Relaxed structures from a DFT study of an adatom of S on free-standing monolayer InSe

They can include metastable forms and reference structures, such as a clean host or a free molecule. Learned potentials proposed many of the starting structures, and made any amorphous part.

A slab (In72SSe72), relaxed in r2SCAN+rVV10:
145
Lattice="24.0428 0 0 -12.0214 20.8217 0 0 0 21" pbc="T T F"
Se 7.991 2.323 7.25
Se 12.001 2.324 7.238
Se 16.01 2.328 7.245
Se 9.995 5.802 7.246
Se 14.011 5.802 7.239
Se 16.04 9.261 7.238
Se 14.046 12.725 7.238
Se -5.996 19.652 7.238
Se -2 19.657 7.236
Se 3.983 2.328 7.289
Se -2.001 5.747 7.337
Se 1.994 5.763 7.331
Se 5.993 5.796 7.28
Se 18.04 5.79 7.261
Se -3.987 9.233 7.292
Se 0.012 9.239 7.304
Se 4.01 9.257 7.31
Se 7.999 9.271 7.281
Se 12.007 9.275 7.252
Se -5.988 12.715 7.268
Se -1.979 12.713 7.282
Se 2.027 12.728 7.305
Se 6.027 12.75 7.332
Se 9.997 12.745 7.29
Se -7.998 16.188 7.276
Se -3.987 16.185 7.266
Se 0.029 16.193 7.29
Se 4.043 16.217 7.336
Se 12.028 16.205 7.341
Se -10.018 19.661 7.341
Se 2.006 19.66 7.258
Se -0.017 2.284 7.377
Se 8.033 16.229 7.38
Se 20.028 2.257 7.467
Se 6.062 19.704 7.466
Se 9.997 19.683 7.473
In 4.052 0.006 8.538
In 8.023 0.002 8.511
In 12.014 0.008 8.512
In 6 3.479 8.548
In 9.999 3.484 8.515
In 14.001 3.487 8.514
In 16.021 6.949 8.514
In 8.002 6.953 8.545
In 12.005 6.955 8.516
In -6.002 10.398 8.54
In 10.01 10.422 8.549
In 14.032 10.409 8.513
In 12.043 13.847 8.538
In -7.998 13.867 8.54
In -3.987 13.873 8.546
In -5.988 17.35 8.539
In -1.988 17.356 8.538
In 15.979 0.042 8.565
In 1.996 3.457 8.622
In 17.973 3.498 8.569
In -0.004 6.934 8.599
In 4.001 6.941 8.582
In 20.031 6.925 8.581
In -1.992 10.405 8.568
In 2.007 10.414 8.581
In 6.011 10.423 8.583
In 0.014 13.88 8.567
In 4.014 13.895 8.598
In 8.026 13.9 8.624
In -9.98 17.334 8.593
In 2.016 17.369 8.578
In -1.999 3.465 8.667
In 10.047 17.339 8.669
In 6.019 17.356 8.67
In -11.99 20.81 8.672
In 8.037 20.813 8.839
In 4.14 0.006 11.311
In 8.045 0.006 11.295
In 11.979 0.017 11.296
In 15.873 0.064 11.333
In 5.999 3.484 11.333
In 9.989 3.492 11.299
In 13.97 3.504 11.3
In 17.902 3.576 11.339
In 8 6.955 11.331
In 11.995 6.958 11.3
In 15.997 6.976 11.298
In -5.999 10.393 11.325
In 10.006 10.42 11.334
In 14.039 10.39 11.297
In -7.979 13.847 11.326
In 12.087 13.774 11.311
In -3.98 13.869 11.33
In -5.963 17.344 11.326
In -1.984 17.356 11.323
In 1.972 3.432 11.412
In 22.005 3.458 11.446
In -0.008 6.936 11.383
In 3.995 6.935 11.368
In 20.024 6.927 11.369
In -1.991 10.405 11.352
In 2.006 10.414 11.365
In 6.012 10.428 11.368
In 0.014 13.878 11.351
In 4.011 13.897 11.382
In 8.035 13.931 11.414
In -9.928 17.306 11.374
In 2.006 17.372 11.366
In 6.003 17.394 11.45
In 10.141 17.217 11.452
In -11.841 20.788 11.455
In 19.887 0.09 11.643
Se 4.027 2.299 12.627
Se 8.008 2.314 12.582
Se 11.98 2.331 12.573
Se 15.938 2.367 12.626
Se 6.014 5.788 12.623
Se 10.006 5.795 12.589
Se 13.996 5.814 12.574
Se 17.966 5.864 12.635
Se -4 9.253 12.618
Se 0.006 9.256 12.644
Se 4.01 9.255 12.637
Se 8.017 9.258 12.624
Se 12.023 9.263 12.582
Se 16.026 9.261 12.598
Se -5.976 12.701 12.601
Se -1.988 12.719 12.623
Se 2.008 12.725 12.643
Se 10.047 12.722 12.628
Se 14.083 12.664 12.612
Se 12.172 16.024 12.639
Se -7.925 16.146 12.623
Se -3.97 16.182 12.601
Se 0.002 16.195 12.617
Se -9.788 19.628 12.637
Se -5.924 19.652 12.61
Se -2.007 19.669 12.596
Se 1.903 19.687 12.632
Se -0.033 2.263 12.725
Se 19.874 2.52 12.682
Se -2.01 5.799 12.672
Se 1.996 5.767 12.652
Se 6.023 12.744 12.653
Se 3.988 16.199 12.673
Se 8.045 16.255 12.721
Se 5.749 19.71 12.681
S 10.899 19.157 12.919
Se 9.139 20.156 13.764

A slab (In72SSe72, charge +1, net moment 1 μB), relaxed in r2SCAN+rVV10:
145
Lattice="24.0428 0 0 -12.0214 20.8217 0 0 0 21" pbc="T T F"
Se 15.999 2.334 7.339
Se -5.996 19.653 7.349
Se -0.004 2.293 7.443
Se 3.994 2.327 7.383
Se 7.995 2.321 7.369
Se 11.999 2.324 7.354
Se 20.025 2.315 7.447
Se -1.997 5.772 7.413
Se 2 5.768 7.426
Se 5.998 5.794 7.386
Se 9.997 5.8 7.36
Se 14.007 5.803 7.355
Se 18.03 5.799 7.377
Se -3.991 9.246 7.388
Se 0.012 9.246 7.4
Se 4.009 9.256 7.408
Se 8.002 9.265 7.387
Se 12.009 9.272 7.369
Se 16.036 9.264 7.354
Se -5.99 12.717 7.372
Se -1.984 12.716 7.383
Se 2.019 12.723 7.399
Se 6.026 12.74 7.424
Se 10.003 12.734 7.384
Se 14.046 12.722 7.35
Se -7.991 16.184 7.368
Se -3.987 16.185 7.37
Se 0.017 16.189 7.386
Se 4.024 16.2 7.412
Se 8.033 16.213 7.442
Se 12.038 16.195 7.417
Se -10.008 19.656 7.418
Se -2.006 19.658 7.353
Se 1.992 19.664 7.375
Se 6.008 19.679 7.444
Se 10.019 19.667 7.438
In 4.052 0.009 8.633
In 8.02 0.001 8.63
In 11.999 0.013 8.63
In 15.985 0.042 8.636
In 9.999 3.488 8.634
In 13.993 3.492 8.627
In 17.976 3.493 8.638
In 12 6.953 8.635
In 16.009 6.959 8.632
In -6.004 10.405 8.648
In 14.029 10.41 8.631
In 12.039 13.843 8.633
In -7.995 13.867 8.643
In -5.986 17.346 8.643
In -1.992 17.353 8.646
In 20.041 0 8.681
In -2 3.478 8.699
In 2.011 3.462 8.704
In 6.005 3.482 8.657
In -4.008 6.942 8.668
In 0.004 6.945 8.688
In 4.008 6.944 8.684
In 8.004 6.95 8.658
In -1.992 10.409 8.669
In 2.007 10.412 8.682
In 6.011 10.413 8.684
In 10.008 10.415 8.658
In -3.988 13.873 8.652
In 0.01 13.877 8.667
In 4.009 13.88 8.687
In 8.027 13.884 8.703
In -9.971 17.328 8.669
In 2.004 17.356 8.666
In 6.009 17.351 8.698
In 10.047 17.351 8.685
In -12.004 20.802 8.686
In 4.125 0.014 11.41
In 8.036 0.004 11.416
In 11.974 0.02 11.416
In 15.886 0.073 11.417
In 6.004 3.486 11.444
In 9.99 3.494 11.42
In 13.965 3.508 11.413
In 17.899 3.563 11.419
In 8.001 6.952 11.445
In 11.991 6.958 11.421
In 15.99 6.977 11.418
In -6.001 10.4 11.434
In 10.004 10.414 11.445
In 14.034 10.395 11.417
In 12.071 13.777 11.411
In -7.98 13.852 11.43
In -3.982 13.87 11.437
In -9.922 17.299 11.449
In -5.964 17.341 11.43
In -1.986 17.353 11.432
In 19.825 0.126 11.458
In 1.996 3.443 11.495
In 22.027 3.472 11.479
In 0.001 6.942 11.473
In 4.004 6.939 11.471
In 20.03 6.94 11.455
In -1.991 10.408 11.454
In 2.007 10.412 11.467
In 6.013 10.419 11.47
In 0.012 13.877 11.453
In 4.009 13.884 11.472
In 8.036 13.905 11.493
In 10.139 17.212 11.473
In 2.004 17.361 11.452
In 6.007 17.367 11.477
In -11.839 20.792 11.474
Se 4.022 2.296 12.735
Se 8.007 2.313 12.698
Se 11.987 2.33 12.694
Se 15.952 2.36 12.723
Se 19.915 2.448 12.708
Se -2.01 5.78 12.743
Se 1.996 5.764 12.746
Se 6.011 5.786 12.736
Se 10.005 5.794 12.712
Se 13.996 5.81 12.695
Se 17.985 5.837 12.717
Se -4 9.25 12.721
Se 0.005 9.253 12.745
Se 4.009 9.256 12.744
Se 8.015 9.258 12.736
Se 12.02 9.266 12.7
Se 16.028 9.264 12.713
Se -5.982 12.708 12.712
Se -1.989 12.719 12.729
Se 2.01 12.726 12.744
Se 6.026 12.746 12.746
Se 10.042 12.726 12.735
Se 14.068 12.688 12.718
Se 12.143 16.067 12.722
Se -7.94 16.156 12.727
Se -3.975 16.184 12.712
Se 0.01 16.196 12.72
Se 4.011 16.207 12.741
Se -9.844 19.629 12.721
Se -5.954 19.65 12.717
Se -2.009 19.665 12.711
Se 1.938 19.683 12.714
Se 5.838 19.707 12.709
Se -0.038 2.249 12.766
Se 8.053 16.264 12.764
S 10.892 19.163 13.07
Se 9.086 20.207 13.661

A slab (In72SSe72, charge +1, net moment 1 μB), relaxed in r2SCAN+rVV10:
145
Lattice="24.0428 0 0 -12.0214 20.8217 0 0 0 21" pbc="T T F"
Se 0.001 2.346 7.017
Se 8.021 2.317 7.044
Se 12.028 2.314 7.038
Se 16.031 2.313 7.043
Se 4.019 2.359 6.984
Se -2.003 5.788 7.045
Se 2.005 5.793 7.046
Se 6.017 5.798 7.034
Se 10.022 5.786 7.038
Se 14.029 5.783 7.041
Se 18.035 5.783 7.043
Se -4.003 9.252 7.042
Se 0.001 9.256 7.041
Se 4.007 9.259 7.04
Se 8.014 9.256 7.039
Se 12.023 9.251 7.038
Se 16.032 9.25 7.039
Se -6.002 12.713 7.035
Se -1.999 12.722 7.039
Se 2.004 12.724 7.04
Se 6.007 12.723 7.04
Se 10.01 12.714 7.035
Se 14.026 12.719 7.045
Se -7.982 16.164 6.988
Se -3.997 16.19 7.039
Se 0.005 16.193 7.039
Se 4.006 16.193 7.041
Se 8.007 16.189 7.046
Se 11.989 16.165 6.988
Se 9.991 19.649 7.017
Se -5.965 19.654 6.983
Se -1.987 19.664 7.034
Se 2.009 19.663 7.041
Se 6.008 19.663 7.044
Se 20.038 2.313 7.051
Se -9.995 19.656 7.064
In 4.081 0.042 8.202
In 24.02 0.015 8.2
In 14.027 17.275 8.202
In 8.041 0 8.304
In 12.034 0.004 8.316
In 16.025 0.003 8.32
In 20.018 0.002 8.319
In -2.014 3.485 8.32
In 2.019 3.482 8.3
In 6.024 3.492 8.304
In 10.033 3.478 8.315
In 14.028 3.473 8.319
In 18.024 3.476 8.322
In -4.011 6.944 8.32
In 8.025 6.947 8.316
In 12.026 6.939 8.317
In 16.029 6.939 8.319
In -0.002 6.951 8.32
In 4.016 6.953 8.316
In -2.002 10.412 8.319
In 2.004 10.414 8.319
In 6.012 10.411 8.319
In 10.019 10.401 8.316
In 14.027 10.396 8.316
In 18.035 10.4 8.317
In -8.001 13.86 8.306
In -4 13.872 8.313
In 0.003 13.88 8.317
In 4.005 13.879 8.319
In 8.008 13.869 8.317
In 12.01 13.86 8.306
In -6.003 17.35 8.284
In 6 17.349 8.32
In 10.014 17.335 8.301
In -1.991 17.352 8.313
In 2.004 17.351 8.319
In 23.78 0.147 10.982
In 4.263 0.178 10.973
In 13.994 17.042 10.974
In 8.057 0.002 11.095
In 12.033 0.005 11.102
In 16.018 0.004 11.106
In 19.992 0.004 11.109
In 2.013 3.478 11.087
In 6.035 3.512 11.096
In 10.034 3.479 11.1
In 14.026 3.473 11.105
In 18.02 3.478 11.108
In 22.016 3.505 11.11
In 8.027 6.949 11.101
In 12.026 6.939 11.104
In 16.028 6.939 11.106
In 20.028 6.948 11.106
In -0.001 6.953 11.104
In 4.012 6.952 11.101
In -2.003 10.414 11.106
In 2.003 10.415 11.104
In 6.01 10.411 11.105
In 10.017 10.397 11.102
In 14.026 10.394 11.101
In 18.034 10.4 11.103
In -7.995 13.845 11.097
In 11.998 13.84 11.098
In -4.003 13.877 11.098
In 0.001 13.881 11.103
In 4.003 13.879 11.104
In 8.006 13.871 11.102
In 5.999 17.347 11.104
In 10.012 17.34 11.088
In -6.014 17.356 11.071
In -1.997 17.351 11.097
In 2.001 17.35 11.105
Se -9.979 19.649 11.895
Se 0 2.325 12.385
Se 4.02 2.341 12.395
Se 8.017 2.316 12.364
Se 12.024 2.314 12.383
Se 16.028 2.313 12.385
Se 20.034 2.315 12.381
Se -2.004 5.797 12.389
Se 2.005 5.777 12.369
Se 6.017 5.8 12.384
Se 10.021 5.786 12.382
Se 14.027 5.784 12.383
Se 18.033 5.786 12.386
Se -4.005 9.256 12.385
Se 0.001 9.257 12.384
Se 4.005 9.256 12.383
Se 8.013 9.255 12.383
Se 12.022 9.252 12.382
Se 16.03 9.253 12.383
Se -6.002 12.717 12.383
Se -2.005 12.729 12.381
Se 2.002 12.726 12.383
Se 6.008 12.725 12.383
Se 10.007 12.712 12.385
Se 14.024 12.722 12.366
Se -8.015 16.188 12.37
Se -4.024 16.205 12.358
Se -0.004 16.194 12.381
Se 4.004 16.192 12.384
Se 8.019 16.197 12.371
Se 12.002 16.172 12.397
Se -6 19.67 12.371
Se -1.991 19.662 12.382
Se 2.004 19.663 12.384
Se 5.998 19.659 12.389
Se 10.004 19.658 12.388
S -10.174 19.765 14.017

A slab (In72SSe72, charge +1, net moment 1 μB), relaxed in HSE06:
145
Lattice="24.2335 0 0 -12.1167 20.9868 0 0 0 21" pbc="T T F"
Se 4.032 2.338 7.417
Se 8.065 2.334 7.399
Se 12.098 2.337 7.388
Se 16.13 2.347 7.381
Se 20.183 2.346 7.445
Se -2.014 5.818 7.433
Se 2.018 5.813 7.445
Se 6.049 5.834 7.418
Se 10.082 5.839 7.397
Se 14.123 5.844 7.388
Se 18.173 5.845 7.398
Se -4.024 9.318 7.415
Se 0.012 9.316 7.428
Se 4.043 9.325 7.435
Se 8.07 9.333 7.418
Se 12.108 9.338 7.399
Se 16.163 9.333 7.388
Se -6.039 12.815 7.405
Se -2 12.814 7.414
Se 2.036 12.821 7.428
Se 6.072 12.835 7.445
Se 10.088 12.828 7.416
Se 14.156 12.819 7.388
Se -8.056 16.31 7.405
Se -4.02 16.311 7.405
Se 0.016 16.316 7.415
Se 4.052 16.324 7.433
Se 12.135 16.318 7.445
Se -10.084 19.808 7.445
Se -6.043 19.807 7.388
Se -2.02 19.812 7.389
Se 2.005 19.815 7.398
Se 6.04 19.824 7.446
Se -0.001 2.312 7.466
Se 8.094 16.334 7.466
Se 10.099 19.82 7.464
In 4.084 0.006 8.65
In 8.087 0 8.645
In 12.099 0.008 8.644
In 16.108 0.029 8.645
In 20.179 0.009 8.634
In 10.083 3.508 8.648
In 14.104 3.516 8.641
In 18.126 3.525 8.645
In 12.101 7.003 8.648
In 16.14 7.008 8.644
In 14.141 10.486 8.645
In 12.135 13.95 8.65
In -2.019 3.506 8.695
In 2.033 3.493 8.704
In 6.06 3.504 8.668
In 0.004 6.995 8.691
In 4.041 6.994 8.688
In 8.071 6.999 8.668
In 20.193 6.994 8.673
In -6.05 10.484 8.658
In -2.008 10.487 8.675
In 2.025 10.491 8.687
In 6.061 10.492 8.688
In 10.093 10.489 8.668
In -8.058 13.973 8.657
In -4.02 13.98 8.663
In 0.011 13.985 8.675
In 4.042 13.988 8.691
In 8.089 13.982 8.704
In -10.053 17.464 8.678
In -6.033 17.481 8.657
In -2.007 17.487 8.658
In 2.02 17.491 8.673
In 6.051 17.485 8.694
In 10.124 17.481 8.677
In -12.096 20.968 8.677
In 4.152 0.009 11.444
In 8.102 0.002 11.446
In 12.078 0.013 11.444
In 16.017 0.058 11.442
In 19.929 0.154 11.419
In 10.077 3.512 11.448
In 14.081 3.53 11.441
In 18.056 3.59 11.442
In 12.095 7.006 11.448
In 16.125 7.022 11.444
In 14.147 10.472 11.445
In 12.166 13.889 11.444
In 2.028 3.483 11.508
In 6.062 3.507 11.469
In 22.203 3.502 11.488
In 0.001 6.992 11.49
In 4.039 6.992 11.489
In 8.07 7 11.468
In 20.189 6.994 11.474
In -6.047 10.479 11.458
In -2.007 10.486 11.474
In 2.024 10.491 11.486
In 6.062 10.495 11.489
In 10.091 10.486 11.469
In -8.043 13.959 11.458
In -4.014 13.977 11.462
In 0.012 13.984 11.474
In 4.042 13.992 11.49
In 8.095 13.991 11.508
In 10.211 17.315 11.478
In -10.006 17.437 11.472
In -6.013 17.475 11.458
In -2.001 17.486 11.458
In 2.019 17.494 11.474
In 6.05 17.497 11.488
In -11.911 20.975 11.478
Se 4.056 2.316 12.736
Se 8.076 2.328 12.71
Se 12.089 2.341 12.703
Se 16.092 2.369 12.718
Se 20.088 2.447 12.716
Se -2.025 5.82 12.741
Se 2.015 5.813 12.747
Se 6.06 5.828 12.735
Se 10.09 5.834 12.714
Se 14.115 5.849 12.703
Se 18.137 5.876 12.726
Se -4.031 9.32 12.724
Se 0.006 9.321 12.741
Se 4.043 9.325 12.742
Se 8.081 9.327 12.735
Se 12.12 9.331 12.71
Se 16.159 9.33 12.716
Se -6.03 12.806 12.717
Se -2.003 12.816 12.729
Se 2.028 12.824 12.741
Se 6.07 12.838 12.747
Se 10.12 12.819 12.736
Se 14.179 12.786 12.724
Se 12.228 16.206 12.731
Se -8.011 16.284 12.731
Se -4.008 16.309 12.717
Se 0.011 16.32 12.724
Se 4.045 16.333 12.741
Se -9.94 19.783 12.731
Se -6.003 19.804 12.724
Se -2.02 19.817 12.717
Se 1.961 19.831 12.726
Se 5.906 19.855 12.715
Se -0.027 2.278 12.752
Se 8.111 16.373 12.753
S 10.951 19.328 13.072
Se 9.147 20.365 13.619

A slab (In72SSe72, charge +1, net moment 1 μB), relaxed in HSE06:
145
Lattice="24.2335 0 0 -12.1167 20.9868 0 0 0 21" pbc="T T F"
Se 8.084 2.336 6.999
Se 12.121 2.333 6.995
Se 16.156 2.332 6.997
Se 20.193 2.333 7.003
Se -0.002 2.362 6.981
Se 4.048 2.368 6.959
Se -2.021 5.835 6.999
Se 2.02 5.838 7.003
Se 6.062 5.842 6.993
Se 10.1 5.832 6.994
Se 14.138 5.829 6.996
Se 18.175 5.83 6.998
Se -4.036 9.327 6.998
Se 0 9.33 6.999
Se 4.038 9.332 6.998
Se 8.075 9.329 6.995
Se 12.116 9.325 6.994
Se 16.157 9.324 6.995
Se -6.052 12.816 6.994
Se -2.017 12.824 6.998
Se 2.019 12.826 6.998
Se 6.054 12.824 6.998
Se 10.089 12.817 6.994
Se 14.136 12.819 6.999
Se -8.054 16.298 6.963
Se -4.033 16.32 6.998
Se 0.002 16.322 6.998
Se 4.037 16.322 6.999
Se 8.071 16.319 7.003
Se 12.09 16.298 6.961
Se -10.079 19.813 7.03
Se -6.023 19.813 6.961
Se -2.007 19.82 6.993
Se 2.022 19.819 6.997
Se 6.054 19.819 6.999
Se 10.07 19.807 6.981
In 24.208 0.015 8.144
In 4.099 0.036 8.161
In 8.104 0.005 8.243
In 2.031 3.512 8.24
In 6.075 3.518 8.243
In 12.107 13.967 8.244
In 16.164 13.967 8.244
In 14.135 17.423 8.16
In -6.05 17.485 8.23
In 10.09 17.473 8.241
In 12.126 0.004 8.251
In 16.149 0.003 8.253
In 20.172 0.006 8.253
In 10.111 3.506 8.25
In 14.137 3.501 8.252
In 18.164 3.504 8.254
In 22.198 3.515 8.253
In -0.004 7.006 8.255
In 4.045 7.007 8.253
In 8.087 7.002 8.25
In 12.12 6.994 8.251
In 16.154 6.994 8.252
In 20.188 7 8.254
In -2.02 10.494 8.255
In 2.019 10.497 8.255
In 6.058 10.494 8.254
In 10.097 10.483 8.25
In 14.136 10.479 8.251
In 18.176 10.484 8.252
In -4.034 13.983 8.251
In 0.001 13.99 8.254
In 4.035 13.99 8.255
In 8.071 13.98 8.253
In -2.01 17.49 8.251
In 2.019 17.489 8.255
In 6.047 17.488 8.255
In 23.975 0.146 10.941
In 14.108 17.195 10.949
In 8.124 0.008 11.047
In 4.281 0.168 10.95
In 2.026 3.51 11.04
In 6.088 3.54 11.048
In 10.113 3.507 11.05
In 12.095 13.944 11.049
In 16.171 13.947 11.049
In -6.058 17.49 11.03
In -2.014 17.489 11.05
In 10.088 17.477 11.041
In 12.129 0.006 11.051
In 16.143 0.005 11.054
In 20.147 0.007 11.057
In 14.136 3.501 11.053
In 18.161 3.506 11.055
In 22.184 3.535 11.057
In -0.003 7.007 11.053
In 4.043 7.007 11.052
In 8.09 7.005 11.05
In 12.12 6.994 11.052
In 16.153 6.994 11.053
In 20.184 7.004 11.054
In -2.02 10.496 11.055
In 2.018 10.498 11.054
In 6.057 10.494 11.054
In 10.095 10.478 11.05
In 14.136 10.475 11.051
In 18.176 10.481 11.052
In -4.036 13.987 11.05
In 0 13.991 11.054
In 4.034 13.99 11.054
In 8.069 13.982 11.052
In 2.017 17.489 11.055
In 6.046 17.486 11.053
Se -10.058 19.802 11.918
Se -0.007 2.349 12.314
Se 8.083 2.337 12.299
Se 12.119 2.333 12.31
Se 16.153 2.332 12.312
Se 20.189 2.335 12.309
Se 4.054 2.368 12.326
Se -2.023 5.844 12.316
Se 2.019 5.825 12.3
Se 6.065 5.847 12.312
Se 10.1 5.832 12.309
Se 14.136 5.83 12.31
Se 18.173 5.832 12.312
Se -4.038 9.329 12.312
Se 0 9.33 12.312
Se 4.037 9.33 12.311
Se 8.076 9.328 12.311
Se 12.116 9.324 12.309
Se 16.156 9.325 12.31
Se -6.051 12.815 12.312
Se -2.021 12.829 12.31
Se 2.017 12.827 12.311
Se 6.055 12.826 12.311
Se 10.085 12.811 12.313
Se 14.134 12.818 12.3
Se -8.074 16.305 12.304
Se -4.053 16.331 12.294
Se -0.004 16.323 12.31
Se 4.036 16.322 12.312
Se 8.08 16.325 12.301
Se 12.092 16.292 12.327
Se -6.038 19.827 12.305
Se -2.006 19.82 12.311
Se 2.019 19.82 12.312
Se 6.044 19.817 12.316
Se 10.077 19.817 12.316
S -10.228 19.897 14.041

A slab (In72SSe72), relaxed in HSE06:
145
Lattice="24.2335 0 0 -12.1167 20.9868 0 0 0 21" pbc="T T F"
Se 14.123 5.841 7.249
Se 16.167 9.328 7.246
Se 14.156 12.821 7.244
Se -6.045 19.807 7.246
Se -2.014 19.811 7.249
Se 4.015 2.341 7.297
Se 8.058 2.337 7.257
Se 12.1 2.337 7.251
Se 16.14 2.34 7.268
Se -2.018 5.789 7.348
Se 2.009 5.808 7.335
Se 6.041 5.837 7.285
Se 10.076 5.841 7.254
Se 18.183 5.829 7.275
Se -4.019 9.304 7.297
Se 0.012 9.308 7.312
Se 4.041 9.327 7.313
Se 8.063 9.34 7.285
Se 12.102 9.342 7.255
Se -6.036 12.814 7.27
Se -1.994 12.812 7.288
Se 2.043 12.826 7.312
Se 6.073 12.847 7.335
Se 10.078 12.841 7.296
Se -8.064 16.316 7.28
Se -4.017 16.311 7.272
Se 0.03 16.32 7.3
Se 4.075 16.344 7.349
Se 12.121 16.328 7.341
Se -10.1 19.815 7.343
Se 2.024 19.815 7.278
Se -0.019 2.301 7.389
Se 8.094 16.355 7.389
Se 20.187 2.268 7.481
Se 10.074 19.835 7.501
Se 6.11 19.86 7.485
In 4.079 0.001 8.524
In 8.086 -0.001 8.499
In 12.109 0.005 8.507
In 6.05 3.502 8.533
In 10.081 3.507 8.504
In 14.114 3.511 8.509
In 8.066 7.003 8.529
In 12.101 7.005 8.502
In 16.148 6.999 8.503
In -6.05 10.48 8.523
In 10.09 10.499 8.531
In 14.142 10.487 8.496
In -8.061 13.974 8.519
In -4.019 13.98 8.529
In 12.137 13.955 8.522
In -6.036 17.484 8.521
In -2.004 17.49 8.525
In 16.108 0.037 8.57
In 2.013 3.483 8.605
In 18.12 3.521 8.566
In -0.004 6.985 8.584
In 4.033 6.993 8.565
In 20.189 6.979 8.568
In -2.008 10.484 8.552
In 2.023 10.492 8.565
In 6.058 10.501 8.565
In 0.015 13.987 8.553
In 4.047 14.001 8.585
In 8.088 14.004 8.605
In -10.065 17.47 8.572
In 2.031 17.503 8.571
In 22.215 3.489 8.658
In 6.067 17.492 8.661
In 10.127 17.465 8.658
In -12.081 20.974 8.66
In 8.096 20.978 8.843
In 8.103 0.002 11.297
In 12.073 0.012 11.305
In 6.051 3.505 11.332
In 10.072 3.513 11.302
In 14.084 3.528 11.309
In 8.065 7.004 11.328
In 12.091 7.009 11.3
In 16.124 7.027 11.302
In -6.049 10.479 11.322
In 10.088 10.495 11.33
In 14.148 10.469 11.294
In 12.18 13.885 11.312
In -8.044 13.956 11.32
In -4.014 13.977 11.327
In -6.012 17.478 11.321
In -2.003 17.489 11.325
In -7.959 20.985 11.314
In 16.005 0.054 11.354
In 1.999 3.467 11.408
In 18.052 3.601 11.35
In -0.006 6.99 11.383
In 4.031 6.99 11.364
In 20.181 6.99 11.37
In -2.008 10.487 11.351
In 2.022 10.493 11.364
In 6.061 10.505 11.364
In 0.012 13.986 11.352
In 4.042 14.001 11.384
In 8.096 14.027 11.409
In -10.012 17.438 11.368
In 2.018 17.505 11.373
In 22.179 3.491 11.453
In 10.215 17.342 11.454
In 6.048 17.523 11.455
In -11.935 20.959 11.457
In 20.035 0.09 11.66
Se 4.061 2.313 12.604
Se 8.074 2.329 12.563
Se 12.077 2.345 12.559
Se 16.068 2.384 12.612
Se 2.017 5.817 12.63
Se 6.062 5.829 12.599
Se 10.086 5.837 12.568
Se 14.105 5.858 12.557
Se 18.111 5.912 12.618
Se -4.036 9.332 12.598
Se 0.005 9.329 12.622
Se 4.043 9.327 12.615
Se 8.081 9.326 12.598
Se 12.118 9.332 12.561
Se 16.152 9.335 12.574
Se -6.027 12.804 12.578
Se -2.007 12.818 12.601
Se 2.022 12.821 12.622
Se 6.07 12.836 12.63
Se 10.126 12.814 12.603
Se 14.193 12.763 12.585
Se 12.264 16.153 12.619
Se -7.994 16.274 12.595
Se -4.006 16.307 12.579
Se -0.002 16.319 12.6
Se -9.881 19.777 12.619
Se -5.979 19.803 12.587
Se -2.029 19.821 12.577
Se 1.916 19.836 12.621
Se -0.021 2.293 12.699
Se 20.037 2.539 12.675
Se -2.028 5.851 12.652
Se 4.018 16.32 12.655
Se 8.105 16.363 12.699
Se 5.801 19.852 12.679
S 10.97 19.315 12.885
Se 9.232 20.319 13.756
